Computed values

[r2SCAN] amorphous InGaZnO4, O atom (bonded to 2 In and 2 Zn at 1.90 to 2.35 Å), defect-free, quenched sample 8 (remark: such values missed their lab check; a learned potential made the glass): NQCC C_Q for ¹⁷O = 3.02 MHz, asymmetry parameter η of the electric field gradient tensor = 0.77
[HSE06-D3(BJ) on r2SCAN+rVV10 geometries] bilayer of α-In2Se3-type In2S3 (fourfold side down) sliding from AbBcA BaAcB to AbBcA CbBaC stacking, sites lettered from the bottom, anions in capitals (remark: not checked against measurements; a layer's own planes slip at some shifts, so it may keep its form only by symmetry): change in the electrostatic potential jump, upper minus lower vacuum = 43.7 mV, switchable 2D sheet polarization (half the size of the change in dipole per area normal to the plane) = 0.193 pC/m
[harmonic transition-state theory on rev-vdW-DF2] surface reaction MoOCl4(ads) + SiCl3(ads) → MoOCl3(ads) + SiCl4(ads) on Si-terminated tetragonal MoSi2(112) (remark: this method missed its lab check on barriers; the surface itself rearranges; a lower path, on which other bonds change too, may exist; a much lower path may exist; further bonds break past the saddle): 200 °C forward rate constant per site at unit coverages, log10(k/s⁻¹) = -6.9, 300 °C forward rate constant per site at unit coverages, log10(k/s⁻¹) = -3.4, 400 °C forward rate constant per site at unit coverages, log10(k/s⁻¹) = -0.9
[ωB97M-V//r2SCAN+rVV10] CH4 adsorbate on a hydroxylated In2O3(111) surface (bixbyite structure) with a bridging OH coverage of 3.4 per nm², coverage 0.56 per nm², intact (remark: not checked against measurements): energy of adsorption, negative when adsorption is favorable = -0.30 eV
[ωB97M-V with measured sublimation enthalpies] reaction 1/2 [IrCl3]2(g) + 3/4 N2H4(g) → Ir(s) + 3/4 N2(g) + 3 HCl(g) (remark: this method missed its lab check): heat of reaction at 298 K (ΔH) = -3.06 eV
[PBEsol on HSE06 geometries] monoclinic zirconia in No. 14, vacancy-H pair (V_{O}–H_{i}), charge -2, spin 1/2, on the O site with 4 Zr at a mean 2.21 Å, about C1 symmetry, nucleus: Zr with 1 H at 1.98 Å and 6 O at 2.12 to 2.31 Å, 3.28 Å from the atom with the most spin (remark: hardly checked against measurements for such a metal; the orbital term is left out, and may be large; the isotropic part lacks core polarization): axial hyperfine parameter b of ⁹¹Zr (defined by A∥ = a + 2b) = -5.00 MHz
[r2SCAN] amorphous In-Zn oxide (In:Zn = 1:3), O atom (bonded to 4 Zn; 2.98 Å from the defect) at interstitial H (charge +1; as a hydroxyl; nearest metals Zn at 2.3 Å, In at 2.5 Å, Zn at 2.7 Å, Zn at 2.7 Å and Zn at 2.8 Å) (remark: not checked against measurements; a learned potential made the glass; includes a lasting rearrangement of the glass; without the cell's charged background, about 0.2 eV higher per unit of positive charge; with the core hole its sign may differ): initial-state O 1s core-level shift (CLS) from the mean O binding energy in the defect-free film = -0.37 eV, O 1s binding energy shift without final-state effects, relative to the same atom in the absence of the defect = -0.26 eV
[LAK on r2SCAN geometries] amorphous oxide with a metal composition of In:Ga:Zn = 1:3:6, O atom (bonded to 1 Ga and 3 Zn at 1.88 to 2.25 Å), defect-free, quenched sample 2 (remark: such values missed their lab check; a learned potential made the glass; the sign means little, as η is near 1): NQCC C_Q for ¹⁷O = 2.75 MHz